{"formula": "SrCa2Au3", "sg": "#65", "xc": "DFT (r2SCAN)", "mean Bader basin volume (Sr) [Å³]": 18.6, "mean Bader basin volume (Ca) [Å³]": 14.1, "mean Bader basin volume (Au) [Å³]": 34.0}
{"formula": "KAlCr2O8", "sg": "P-3m1", "xc": "DFT (r2SCAN)", "mean Bader basin volume (K) [Å³]": 19.0, "mean Bader basin volume (Al) [Å³]": 3.1, "mean Bader basin volume (Cr) [Å³]": 7.3, "mean Bader basin volume (O) [Å³]": 16.6}
{"formula": "ScIr5", "sg": "#65", "xc": "DFT (r2SCAN)", "mean Bader basin volume (Sc) [Å³]": 8.7, "mean Bader basin volume (Ir) [Å³]": 16.0}
{"formula": "TaCo4Al5", "sg": "#123", "xc": "DFT (r2SCAN)", "mean Bader basin volume (Ta) [Å³]": 19.5, "mean Bader basin volume (Co) [Å³]": 18.3, "mean Bader basin volume (Al) [Å³]": 6.2}
{"formula": "Y2RhGeSi", "sg": "#12", "xc": "DFT (r2SCAN)", "mean Bader basin volume (Y) [Å³]": 15.9, "mean Bader basin volume (Rh) [Å³]": 22.9, "mean Bader basin volume (Ge) [Å³]": 20.1, "mean Bader basin volume (Si) [Å³]": 26.5}
{"formula": "MoPt14Zn", "sg": "#123", "xc": "DFT (r2SCAN)", "mean Bader basin volume (Mo) [Å³]": 11.8, "mean Bader basin volume (Pt) [Å³]": 15.8, "mean Bader basin volume (Zn) [Å³]": 9.6}
{"formula": "Sc5ZrIn3", "sg": "P63/mcm", "xc": "DFT (r2SCAN)", "mean Bader basin volume (Sc) [Å³]": 14.1, "mean Bader basin volume (Zr) [Å³]": 22.8, "mean Bader basin volume (In) [Å³]": 37.7}
{"formula": "SrBe3O4", "sg": "#190", "xc": "DFT (r2SCAN)", "mean Bader basin volume (Sr) [Å³]": 16.8, "mean Bader basin volume (Be) [Å³]": 1.4, "mean Bader basin volume (O) [Å³]": 15.0}
{"formula": "Sr2ScUO6", "sg": "#14", "xc": "r2SCAN+U", "mean Bader basin volume (Sr) [Å³]": 16.6, "mean Bader basin volume (Sc) [Å³]": 8.4, "mean Bader basin volume (U) [Å³]": 14.9, "mean Bader basin volume (O) [Å³]": 14.5}
{"formula": "RbLaP4O12", "sg": "P21", "xc": "DFT (r2SCAN)", "mean Bader basin volume (Rb) [Å³]": 26.3, "mean Bader basin volume (La) [Å³]": 18.1, "mean Bader basin volume (P) [Å³]": 2.9, "mean Bader basin volume (O) [Å³]": 16.8}
{"formula": "Y5Ga3", "sg": "P4/ncc", "xc": "DFT (r2SCAN)", "mean Bader basin volume (Y) [Å³]": 20.0, "mean Bader basin volume (Ga) [Å³]": 35.4}
{"formula": "Ba4ScU3O12", "sg": "#12", "xc": "r2SCAN+U", "mean Bader basin volume (Ba) [Å³]": 23.8, "mean Bader basin volume (Sc) [Å³]": 8.9, "mean Bader basin volume (U) [Å³]": 15.9, "mean Bader basin volume (O) [Å³]": 14.8}
{"formula": "Sr5Ge2Te2", "sg": "#64", "xc": "r2SCAN+rVV10", "mean Bader basin volume (Sr) [Å³]": 21.3, "mean Bader basin volume (Ge) [Å³]": 42.3, "mean Bader basin volume (Te) [Å³]": 51.4}
{"formula": "CuMnAsS4", "sg": "#74", "xc": "DFT (r2SCAN)", "mean Bader basin volume (Cu) [Å³]": 13.7, "mean Bader basin volume (Mn) [Å³]": 9.7, "mean Bader basin volume (As) [Å³]": 14.2, "mean Bader basin volume (S) [Å³]": 22.3}
{"formula": "RbLiCaI4", "sg": "P21/m", "xc": "r2SCAN+rVV10", "mean Bader basin volume (Rb) [Å³]": 31.0, "mean Bader basin volume (Li) [Å³]": 3.8, "mean Bader basin volume (Ca) [Å³]": 15.7, "mean Bader basin volume (I) [Å³]": 54.4}
{"formula": "Ca2NF", "sg": "#227", "xc": "DFT (r2SCAN)", "mean Bader basin volume (Ca) [Å³]": 12.8, "mean Bader basin volume (N) [Å³]": 19.3, "mean Bader basin volume (F) [Å³]": 16.3}
{"formula": "CaYPd5As2", "sg": "P4/mmm", "xc": "DFT (r2SCAN)", "mean Bader basin volume (Ca) [Å³]": 11.9, "mean Bader basin volume (Y) [Å³]": 15.7, "mean Bader basin volume (Pd) [Å³]": 19.4, "mean Bader basin volume (As) [Å³]": 18.1}
{"formula": "Nd2Mo4O15", "sg": "P-1", "xc": "DFT (r2SCAN)", "mean Bader basin volume (Nd) [Å³]": 16.6, "mean Bader basin volume (Mo) [Å³]": 10.4, "mean Bader basin volume (O) [Å³]": 16.3}
{"formula": "C14H15IO4S", "sg": "#2", "xc": "r2SCAN+rVV10", "mean Bader basin volume (C) [Å³]": 9.5, "mean Bader basin volume (H) [Å³]": 6.4, "mean Bader basin volume (O) [Å³]": 16.6, "mean Bader basin volume (S) [Å³]": 16.1, "mean Bader basin volume (I) [Å³]": 45.0}
{"formula": "K2IrTa3O12", "sg": "#166", "xc": "DFT (r2SCAN)", "mean Bader basin volume (K) [Å³]": 24.5, "mean Bader basin volume (Ir) [Å³]": 10.0, "mean Bader basin volume (Ta) [Å³]": 8.9, "mean Bader basin volume (O) [Å³]": 15.7}
{"formula": "PdCuAs", "sg": "#107", "xc": "DFT (r2SCAN)", "mean Bader basin volume (Pd) [Å³]": 15.9, "mean Bader basin volume (Cu) [Å³]": 11.5, "mean Bader basin volume (As) [Å³]": 16.5}
{"formula": "BaSi(PO4)2", "sg": "C2/m", "xc": "DFT (r2SCAN)", "mean Bader basin volume (Ba) [Å³]": 24.4, "mean Bader basin volume (Si) [Å³]": 2.4, "mean Bader basin volume (P) [Å³]": 2.7, "mean Bader basin volume (O) [Å³]": 14.5}
{"formula": "CuNi2Fe3(PO4)6", "sg": "#146", "xc": "r2SCAN+U", "mean Bader basin volume (Cu) [Å³]": 7.6, "mean Bader basin volume (Ni) [Å³]": 10.0, "mean Bader basin volume (Fe) [Å³]": 7.3, "mean Bader basin volume (P) [Å³]": 2.8, "mean Bader basin volume (O) [Å³]": 14.8}
{"formula": "SrLaMgRuO6", "sg": "#7", "xc": "DFT (r2SCAN)", "mean Bader basin volume (Sr) [Å³]": 15.4, "mean Bader basin volume (La) [Å³]": 17.7, "mean Bader basin volume (Mg) [Å³]": 4.4, "mean Bader basin volume (Ru) [Å³]": 9.5, "mean Bader basin volume (O) [Å³]": 12.6}